Computed values

Compound; Space group; Case; measured; Theory; Remark; Result
MgCuAs(11-20) slab; P63mc, no. 186; 4.1-Å-thick slab; -; mTASK; -; ionization energy 3.56 eV
gamma-InSe; R3m; Ir substituting for Se (site 1 of 2), 12.5% Ir; undoped InSe (γ, R3m): band gap = 1.29 eV; HSE06+D3(BJ); -; "computed widest gap near the Fermi level 0.343 eV; computed gap between filled and empty levels 0.000 eV"
CaYPt2(110) slab; P4/mmm, no. 123; 12.2-Å-thick slab; -; r2SCAN meta-GGA; -; "mean distance to the nearest neighbour 2.902 Å; distance between the film's outermost nuclei 9.977 Å; shortest distance between two atoms 2.802 Å"
La2Ir3CuP4; C222; -; -; HSE06 hybrid DFT; -; density of states within about 0.4 eV of the Fermi level 0.338 states/eV per atom
Li4CaSb2(10-11) slab; R-3m, no. 166; 7.9-Å-thick slab; -; PET-MAD-S 1.6 (machine-learned potential); -; surface energy 0.61 J/m2
Pd2NiGe4(10-11) slab; R-3m, no. 166; 9.9-Å-thick slab; -; HSE06 hybrid DFT; doubtful: it includes the strain energy of another functional's geometry; surface energy 0.82 J/m2
Ba3NiSb2O9; P-3m1, no. 164; neutral Cu interstitial, simulation box of 30 atoms; -; r2SCAN meta-GGA; -; largest shift of a host atom 1.182 Å
Ca2AuO2Br; R-3m; -; -; DFT (PBEsol); -; mean electron effective mass 0.52 m_e